DFT results

Compound & Space group & Functional & Result \\
\hline
Pt-Au compound Pt$_{3}$Au$_{5}$ & P2/m & r²SCAN & N(E$_{F}$) including spin-orbit coupling 0.42 per eV per atom \\
YPt6Zn & P4/mmm & r²SCAN & N(E$_{F}$) including spin-orbit coupling 0.79 per eV per atom; cohesive energy E$_{c}$ including the spin-orbit interaction 5.23 eV per atom \\
CaAgAu4In2 & R-3m & r²SCAN & N(E$_{F}$) including spin-orbit coupling 0.37 per eV per atom \\
Pa-Pu-Zn compound PaPu$_{2}$Zn$_{6}$ & R$\bar{3}$m & r²SCAN & N(E$_{F}$) including spin-orbit coupling 0.49 per eV per atom \\